Calculated properties

## gaseous Ru(C4H6), name: (butadiene)ruthenium
ωB97M-V//ωB97X-D3(BJ) results
remark: not checked against measurements
vertical IE: 6.43 eV
adiabatic ionization energy (AIE): 6.31 eV
vertical electron affinity: 0.20 eV
EA_adiab: 0.24 eV
first VDE of the corresponding monoanion: 0.21 eV

## gaseous MoF2Cl, name: chlorodifluoromolybdenum
CCSD(T)//ωB97X-D3(BJ) results
remark: not checked against measurements
vertical IE: 9.61 eV
adiabatic ionization energy (AIE): 9.25 eV
vertical electron affinity: 1.26 eV
EA_adiab: 1.74 eV
first VDE of the corresponding monoanion: 2.70 eV

## gaseous OF, name: oxygen monofluoride
ωB97M-V//ωB97X-D3(BJ) results
remark: not checked against measurements
vertical IE: 13.01 eV
vertical electron affinity: 1.76 eV
first VDE of the corresponding monoanion: 2.55 eV

## gaseous Si(CF3)Cl, name: chloro(trifluoromethyl)silicon
B2GP-PLYP-D3(BJ)//ωB97X-D3(BJ) results
remark: not checked against measurements
vertical IE: 9.97 eV
adiabatic ionization energy (AIE): 9.47 eV
vertical electron affinity: 1.51 eV
first VDE of the corresponding monoanion: 1.94 eV